First-principles data

- hexagonal BN, Mg–Mg complex (Mg_B–Mg_B), at the measured lattice, charge -1, spin 1/2, about C1 symmetry, nucleus: N with 3 B at 1.41 to 1.48 Å, 2.42 Å from the atom with the most spin: hybrid DFT (HSE06) (remark: this charge is never the stable one) principal ¹⁴N hyperfine value (smallest in size) 4.66 MHz, principal ¹⁴N hyperfine value (middle in size) 4.93 MHz, principal ¹⁴N hyperfine value (largest in size) 9.68 MHz, core-polarization part of the isotropic ¹⁴N hyperfine coupling -1.22 MHz
- bare Ru(0001) surface, band of the rock of CH3 bonded to Ru and Si (mixed with the rock of CH3 bonded to Si; the 3rd highest in wavenumber of 3 such; 3 modes per cell) at the reacting site after the step SiHMe3 → SiMe3* + H*, cell area 1.0 nm²: r²SCAN+rVV10 (remark: not checked against measurements; the product may have lower forms) infrared intensity (per cell, field normal to the surface) 5.9 km/mol
- inverse spinel Zn2SnO4 in P4122, Sc-for-Sn substitution (Sc_Sn): DD-RSH-CAM (remark: this method missed its lab check) highest stable charge 1 e, lowest stable charge -1 e
- added bromine atom in amorphous Ti35Si22N43, in one cell, at the highest saddle of the easiest endless path, with nearby atoms Ti 2.40, Ti 2.42, Ti 2.44, N 2.57, Ti 2.59, N 2.71, Ti 2.74 Å away, without zero-point energy: PBEsol on rescaled r²SCAN geometries (remark: not checked against measurements; a saddle's energy may be too low, if the glass itself settled; for H in metallic glasses such barriers are mostly above the measured ones; a learned potential made the glass) activation energy of permeation (per atom, from Br2 gas) 4.25 eV
- alpha-Al2O3 in R-3c, C-for-O substitution (C_O), spin state with total moment 1 μB for defect charge -1 and 0 μB for defect charge -2, metastable form of the defect at charge -1: HISS (remark: such values missed their lab check) relaxation energy (charge -1, from the geometry of charge -2) 1.48 eV, Huang Rhys factor (charge -1, from the geometry of charge -2) 22, effective phonon energy (charge -1, along the -1/-2 configuration coordinate) 60 meV, relaxation energy (charge -2, from the geometry of charge -1) 1.50 eV, Huang Rhys factor (charge -2, from the geometry of charge -1) 22, effective phonon energy (charge -2, along the -1/-2 configuration coordinate) 61 meV
- fluorinated wurtzite ZnO(10-10) with 11.9 F per nm², Cl atom (in Cl4Ta; bonded to Ta; one of 2 alike) of reacted TaCl5 (split into Cl4Ta (on F, O and Zn) and Cl (on Zn)), coverage = 0.75/nm2: PBEsol ΔSCF on r²SCAN+rVV10 geometries (remark: not checked against measurements; the surface is metastable, as it has a lower form; other products may be lower) core-level Cl 2p3/2 binding-energy shift (relative to Cl bonded to Ta in gaseous TaCl5, a mean over 5 such atoms) -0.35 eV
- Zn-site-doped ZnO (P63mc, [Mn]/([Mn]+[Zn]) = 2.78%, N_Mn = 1.2×10²¹ cm⁻³), neutral dopants in a periodic supercell, undoped r2SCAN lattice parameters, without SOC: LAK on r²SCAN geometries (remark: not checked against measurements) shift of the valence band edge on doping (aligned at the host's cores) -0.054 eV, spectral weight kept by the valence band edge 82 %, share of the valence band edge on Mn 1.7 %, spin splitting of the valence band edge (minority minus majority) 0.047 eV, shift of the conduction band edge on doping (aligned at the host's cores) 0.033 eV, spectral weight kept by the conduction band edge 99 %
- α-cristobalite SiO2(101) at a surface fluorine coverage of 4.9 nm⁻², surface O atom (bonded to 2 Si, and to Al of the adsorbate; 1.3 Å below the adsorbate-free surface's top heavy atom) beside intact adsorbed AlMe2(OiPr), coverage = 0.61/nm2: PBEsol ΔSCF on r²SCAN+rVV10 geometries (remark: its lab check passed, but had no case like this) core-level O 1s binding energy (from the vacuum level of the adsorbate-free surface, calibrated to one measured line) 538.91 eV, core-level O 1s binding-energy shift (relative to the substrate's own line) -0.02 eV
- GaP, vacancy–H complex (V_Ga–H_i), charge -2, C3v symmetry, local vibrational mode: the 3rd highest of 3, mostly of atoms other than the defect's H, in a phonon gap: DFT (r2SCAN) (remark: its lab check passed, but had no case like this) harmonic wavenumber 268 cm-1, harmonic wavenumber (64-site cell, one k-point) 267 cm-1
- gaseous PbBr2, name: lead dibromide: binary-encounter-Bethe (BEB) theory on G0W0 levels//ωB97X-D3(BJ) (remark: not checked against measurements; too low, as an outer core shell is left out) electron-impact ionization rate coefficient (Maxwellian electrons, kT = 2 eV) 6.6e-16 m³/s, electron-impact ionization rate coefficient (Maxwellian electrons, kT = 3 eV) 5e-15 m³/s, electron-impact ionization rate coefficient (Maxwellian electrons, kT = 5 eV) 2.8e-14 m³/s, electron-impact ionization rate coefficient (Maxwellian electrons, kT = 10 eV) 1.2e-13 m³/s
- dissociation of adsorbed SiH3CH3 into adsorbed SiH2CH3 and H on the I-covered, Si-terminated NbSi2(10-12) surface (5.2 I nm⁻²), surface cell area 1.53 nm²: RPBE//rev-vdW-DF2 (remark: not checked against measurements; the surface itself rearranges; an adsorbed state may be short-lived; the layer rearranges into a higher form than its reference, and a lower one may exist) reaction energy (each species adsorbed separately) -0.27 eV
- bixbyite In2O3 in Ia-3, Mg on In's site, on the 24d site with 6 O neighbours at a mean 2.19 Å, in the growth that favours it most, with chemical potentials relative to the elements of -4.85 eV for Mg and -2.98 eV for In: r²SCAN with HSE06 band edges (remark: not checked against measurements) formation energy with Fermi level at valence band top (charge +1) 0.79 eV
- ordered Hf0.5Zr0.5O2 in Pc, F–W complex (F_O–W_Hf), ferroelectric orthorhombic phase with alternating (001) planes of Hf and Zr, q = 0, S = 3/2, at the O site neighboring 2 Hf and 1 Zr at 2.11 Å on average, near-C1 symmetry: PBEsol on HSE06 geometries net spin on all the F atoms 0.08 electrons, net spin on all the Hf atoms 0.05 electrons, net spin on all the O atoms 0.65 electrons, net spin on all the W atoms 2.00 electrons, net spin on all the Zr atoms 0.23 electrons
- surface reaction N(CH3)3* → CH3N(CH2)CH3* + H* on aluminum-terminated D023-ZrAl3(110): r²SCAN+rVV10//rev-vdW-DF2 (remark: the same calculation in rev-vdW-DF2 missed its lab check) activation barrier from the adsorbed reactant 1.53 eV, energy of the transition state relative to the gas-phase reactant 0.28 eV
- beta-Ga2O3 in C2/m, In–vacancy complex (In_Ga–V_Ga), charge -2, spin 1/2, on the Ga site with 4 O at a mean 1.84 Å and the Ga site with 6 O at a mean 2.00 Å, about Cs symmetry, nucleus: Ga with 6 O at 1.91 to 2.11 Å, 1.97 Å from the atom with the most spin, mean of 2 alike: DD-PBE0 on HSE06 geometries quadrupole coupling eQVzz/h of ⁶⁹Ga 12.1 MHz, net spin on the atom (in its Voronoi cell) -0.007 electrons
- CHCHCHCHCHO* + O* → CHCHCHCHCO* + OH* step on the (111) surface of Pt: harmonic transition-state theory on optB88-vdW//rev-vdW-DF2 (remark: the same calculation in rev-vdW-DF2 missed its lab check on barriers) log10 of the forward rate constant in s⁻¹ (200 °C, per site at unit coverages) 1.0, log10 of the forward rate constant in s⁻¹ (300 °C, per site at unit coverages) 3.1, log10 of the forward rate constant in s⁻¹ (400 °C, per site at unit coverages) 4.6, log10 of the backward rate constant in s⁻¹ (300 °C, per site at unit coverages) -0.4